Computed values

| Crystal | Functional | DOS at EF [per eV per atom] |
|---|---|---|
| fcc Pb | r2SCAN | 0.49 |